Task: estimate the BEEF-vdW result for Sr$_9$Te$_2$Se in C2/m (using the Ba$_9$Te$_2$Se cell parameters).
Answer: average DOS within approximately ±0.4 eV of the Fermi level 0.990 states/eV per atom

Q: What does r2SCAN+D3(BJ) give for TaTi$_3$S$_4$Se$_4$ in P3m1 (remark: without LO-TO splitting)?
A: The ω$_{max}$(Γ) is 378 1/cm.

Task: estimate the HSE06+D3 result for scandium(III) chloride in R$\bar{3}$.
Answer: theoretical band gap 5.4 eV

Q: What does DFT-r2SCAN give for Rb$_2$NbSeBr$_3$F$_2$ in Fmm2?
A: The electron band mass is 1.92 m_0.

Task: estimate the MACE-MPA-0 (machine-learned potential) result for MnPd$_2$PtO$_6$ in Cmmm.
Answer: largest normal-mode wavenumber at the simulation cell's Brillouin-zone center 616.3 1/cm

Q: What does DFT-PBEsol give for Na$_3$AuSe$_2$ in R$\bar{3}$c (remark: without LO-TO splitting)?
A: The ω$_{max}$(Γ) is 248 1/cm.

Task: estimate the DFT-r2SCAN result for ordered In$_{0.5}$Al$_{0.25}$Ga$_{0.25}$Se in P1.
Answer: minimum optical phonon frequency ω$_{min}$ at the Γ point (imaginary modes negative) 22.85 1/cm and n$_{avg}$ (long-wavelength limit, mean over directions) 2.938

Task: estimate the DFT (LDA) result for Ca2RuN2 in I4/mmm (remark: doubtful).
Answer: average DOS within approximately ±0.2 eV of the Fermi level 0.546 states/eV per atom

Task: estimate the DFT-HSE06 result for Ca$_3$SeSi$_2$C in Cmmm.
Answer: V/N 28 Å³/atom

Task: estimate the DFT-PBEsol result for Ti$_3$C$_2$ in C2/m.
Answer: V/N 12 Å³/atom

Task: estimate the DFT-PBEsol result for ordered ZnS$_{0.75}$Te$_{0.25}$ in R3m.
Answer: V/N 21 Å³/atom

Q: What does r2SCAN+rVV10 give for lead metastannate in C2/m?
A: The a-axis length is 14.22 angstrom, the lattice parameter b is 3.241 angstrom, the unit-cell parameter c is 7.559 angstrom, the mass density is 8.193 g/cc, the nearest-neighbor distance averaged over all atoms is 2.092 angstrom and the conventional-cell β is 119.6 °.
As measured, PbSnO3 (phase not stated) has a density of 8.1 g/cm³.

Q: What does PET-OMAD-S (machine-learned potential) give for LaPd2Al in R-3m?
A: The minimum optical phonon frequency ω$_{min}$ at the Γ point (imaginary modes negative) is 78.00 1/cm.

Q: What does DFT-PBEsol give for Cl1 K2 O1 Rb1 in P4/mbm, No. 127?
A: The electron band mass is 0.38 m_0.

Q: What does DFT-r2SCAN give for CaAg$_2$S$_2$ in P$\bar{3}$m1?
A: The E$_{form}$ is -1.0 eV/atom.

Q: What does r2SCAN0 give for bismuth oxyselenide in I4/mmm?
A: The theoretical band gap is 2.0 eV.